With DFT (LDA), we obtain for a neutral vacancy on the Zn sublattice (V_Zn) in zinc blende ZnS (simulation box of 32 atoms) (remark: doubtful: the moment doesn't fit the electron count, so bands are partly filled on this k-mesh) a cell spin magnetic moment of 0.598 Bohr magnetons and a maximum spin magnetic moment on a single atom of 0.053 Bohr magnetons.
With r²SCAN+D3(BJ), we obtain for a neutral vacancy on the Br sublattice (V_Br) in alpha-beryllium dibromide (simulation box of 30 atoms) a cell spin magnetic moment of 1 Bohr magnetons and a maximum spin magnetic moment on a single atom of 0.143 Bohr magnetons.